Computed values

According to r2SCAN+rVV10, α-cesium lead chloride (remark: without LO-TO splitting) has a highest optical phonon frequency at Γ of 142 cm-1.
According to r2SCAN+rVV10, monoclinic rubidium dibromoiodide (P21/m) (remark: without LO-TO splitting) has a highest optical phonon frequency at Γ of 202 cm-1.
According to r²SCAN, monoclinic Nd14Ti15O39S12 (C2) (remark: without LO-TO splitting) has a highest optical phonon frequency at Γ of 1002 cm-1.
At the r²SCAN level, rhombohedral barium orthotellurate (R-3) (remark: without LO-TO splitting) shows a highest optical phonon frequency at Γ of 698 cm-1.
At the r2SCAN+rVV10 level, monoclinic Pb3Te2I2 (C2/m) (remark: without LO-TO splitting) shows a highest optical phonon frequency at Γ of 116 cm-1.
According to r²SCAN, orthorhombic KCdScTe3 (Cmcm) (remark: without LO-TO splitting) has a highest optical phonon frequency at Γ of 221 cm-1.
According to r²SCAN, rhombohedral K2Th2P3F (R-3m) (remark: without LO-TO splitting) has a highest optical phonon frequency at Γ of 289 cm-1.
At the r2SCAN+rVV10 level, hexagonal barium iodide (remark: without LO-TO splitting) shows a highest optical phonon frequency at Γ of 112 cm-1.